[PBEsol] Cs2LiSbI6 (Fm-3m), +1.5% biaxial strain in the (001) plane, other dimensions held: mean NN distance = 3.202 Å, distance from lithium to the closest atom in its first coordination shell = 2.904 Å, maximum distance from Li to its first-shell neighbors = 2.981 Å